DFT results

According to GGA-PBEsol, Lu4Sc4OsIr7 (space group P-43m) has an elastic shear modulus of 73 GPa and an elastic modulus (E) of 192 GPa.
At the r²SCAN level, MgSb2Se2S2 (space group C2/m) shows a cell volume per atom of 28.1 Å3/atom.
At the r²SCAN level, spinel MgRh2O4 (temperature: 300) shows a κ_L,c(300 K) from DFT (r2SCAN) + phonon BTE of 55.81 W m-1 K-1.
According to phonons alone in r²SCAN, at 300 K, CsCo2As2 (space group I4/mmm) has an electron MFP at 300 K from r²SCAN of 12.1 nm.
According to r²SCAN, YCu3Ga2 (space group P6/mmm) has a heat of formation of -0.35 eV per atom.
According to r²SCAN, LaNb7O19 (space group P321) has a theoretical density of 5.33 g/cm³, a ΔE vs. competing phases of -2 meV per atom and a cohesive energy (E_coh) of 6.82 eV per atom.
According to GGA-PBEsol, TiVC2 (space group Pmmn) has a heat of formation of -0.72 eV per atom.
At the r²SCAN+rVV10 level, AgAl(AsO4)F (space group Pnna) shows a magnetic moment of 0.00 Bohr magnetons per atom.
According to vdW-DF3-opt2, YTe3Se (space group P4/nmm) has a cell volume per atom of 29.0 Å3/atom.
According to HSE, CuGaGeSiAs4 (space group I-4) has a cell volume per atom of 21.7 Å3/atom.
At the r²SCAN level, Ca2Mg(CO3)3 (space group C2) shows a cell volume per atom of 11.6 Å3/atom.
According to r²SCAN+rVV10, a Sb4As3Se(001) slab (space group Pm) has a surface energy σ of 0.29 J/m^2.
According to r²SCAN, Mg3Cd5SbN (space group P4mm) has a heat of formation of -0.34 eV per atom.
At the DD-RSH-CAM with spin-orbit coupling level, NH4In8(PH4)I10 (space group P-4) shows a calculated energy gap of 2.31 eV.
At the r²SCAN+rVV10 level, a Na2Sn2S3(010) slab (space group Cm) shows a surface energy σ of 0.61 J/m^2.
At the r²SCAN+rVV10 level, Ge4Te3S (space group C2/m) shows a heat of formation of -0.10 eV per atom.
At the r²SCAN level, CsLaNi4P4 (space group P4/nmm) shows a degree of current spin polarization (negative when minority-spin dominated) of 0.00 %, a minimum directional plasma frequency of 0.24 eV, a largest plasma energy ħω_p along any direction of 4.93 eV, a bulk resistivity times mean free path, ρ_0λ of 14.7 10⁻¹⁶ Ω m², a ρλ along the best axis of 9.8 10⁻¹⁶ Ω m² and an rms Fermi velocity of 4.36 10⁵ m/s.
According to r²SCAN+rVV10, Cs2Ba4Zn5Sn29 (space group R3) has a cell volume per atom of 32.2 Å3/atom.
According to r²SCAN, Sr4TiTa3O12 (space group P4/mcc) has a cell volume per atom of 12.9 Å3/atom.
At the r²SCAN level, Ti3Nb2CN4 (space group R-3m) shows an elastic shear modulus of 191 GPa and an elastic modulus (E) of 473 GPa.
According to DD-r²SCANH with spin-orbit coupling, Mg5CdS6 (space group C2/m) has a DD-r²SCANH E_g(min. direct) − E_g(fundamental) of 0.02 eV.
At the HSE06 with spin-orbit coupling where it matters level, HgGeF6 (space group P4_2/m) (carriers: electrons) shows an electron effective mass of 0.43 m_0.
At the r²SCAN level, Ti3Mo4C7 (space group R-3m) shows a magnetic moment of 0.00 Bohr magnetons per atom.
At the anisotropic Eliashberg theory in r²SCAN level, HfTaN2 (space group Pbcm) shows a Tc within anisotropic Migdal-Eliashberg theory at the r2SCAN level of 1.1 K.